Computed values

Compound; Space group; Case; Theory; Result
Ge3N4; P31c; Na substituting for Ge (site 2 of 2), 1 in 12; HSE; "a-axis length 8.418 Å; lattice constant c 5.925 Å; average distance from the dopant site to its 4 nearest neighbors 2.146 Å; ΔV_atom/V_atom 4.038 %"
MgY2Cu2; P4/mbm; Lu-for-Y substitution (LuY), 25% Lu substitution; r²SCAN; "a-axis length 7.630 Å; lattice constant c 3.637 Å; average distance from the dopant site to its 6 nearest neighbors 2.858 Å; ΔV_atom/V_atom -1.740 %"